When the (110) surface of ZnSe (F-43m) is measured, the surface energy is 0.6 J/m² ((110) face, fracture energy, fracture experiments). Calculations on a zincblende zinc(II) selenide(110) slab in F-43m, no. 216 (17.9 Å slab) with Stillinger-Weber (force field) yield a surface energy of 0.95 J/m². Calculations on V_{O}[0] (next to 3 Sn) in SnGeO4 in Pmn2_1, no. 31 (24-site supercell, all Δμ = 0 relative to the elemental phases) with MACE-MPA-0+D3(BJ) (machine-learned potential) yield a formation energy of 4.37 eV.